{"compound": "Cu2NiSiO4", "space_group": "P2/m", "method": "PBE0", "lowest optical-branch frequency at the BZ center (negative for an imaginary mode) [1/cm]": 108.9}
{"compound": "SnZrTe4", "space_group": "I-4", "method": "PBEsol", "lowest optical-branch frequency at the BZ center (negative for an imaginary mode) [1/cm]": 24.43}
{"compound": "VSb2 (vanadium diantimonide)", "space_group": "I4/mcm", "system": "cell parameters taken from FeSb2", "method": "HSEsol", "lowest optical-branch frequency at the BZ center (negative for an imaginary mode) [1/cm]": 107.1}
{"compound": "Rh2BaGeAs", "space_group": "I4mm", "method": "MACE-MPA-0 (machine-learned potential)", "lowest optical-branch frequency at the BZ center (negative for an imaginary mode) [1/cm]": 66.46}
{"compound": "Ru3VB", "space_group": "Pm-3m", "method": "PBEsol", "lowest optical-branch frequency at the BZ center (negative for an imaginary mode) [1/cm]": -70.37}
{"compound": "Y4Ti4Pb3Ge", "space_group": "I4mm", "method": "PET-OMat-S (machine-learned potential)", "lowest optical-branch frequency at the BZ center (negative for an imaginary mode) [1/cm]": 59.91}
{"compound": "ordered ZnS0.625Te0.375", "space_group": "P3m1", "method": "r2SCAN", "lowest optical-branch frequency at the BZ center (negative for an imaginary mode) [1/cm]": 25.94, "lattice thermal conductivity at room temperature, averaged over x, y and z [W/m-K]": 8.115, "in-plane (⊥ c) lattice thermal conductivity at room temperature [W/m-K]": 9.047, "average lattice thermal conductivity of the isotopically pure crystal at room temperature [W/m-K]": 8.365}
{"compound": "Ag2CO3", "space_group": "P21/m", "system": "+0.75% biaxial strain in the (010) plane", "method": "r2SCAN", "lowest optical-branch frequency at the BZ center (negative for an imaginary mode) [1/cm]": 14.93}
{"compound": "CdS (cadmium monosulfide)", "space_group": "R3m", "system": "biaxially strained by +2.25% in the (0001) plane", "method": "r2SCAN", "lowest optical-branch frequency at the BZ center (negative for an imaginary mode) [1/cm]": 31.05}
{"compound": "ZnBeMgSe3", "space_group": "P3m1", "method": "r2SCAN", "lowest optical-branch frequency at the BZ center (negative for an imaginary mode) [1/cm]": 48.62}
{"compound": "In2ScKI5Cl", "space_group": "P1", "method": "r2SCAN", "lowest optical-branch frequency at the BZ center (negative for an imaginary mode) [1/cm]": 27.19}
{"compound": "ZnAuPd", "space_group": "Cm", "system": "biaxially strained by -2.25% in the (001) plane", "method": "PET-OMat-S (machine-learned potential)", "lowest optical-branch frequency at the BZ center (negative for an imaginary mode) [1/cm]": 72.07}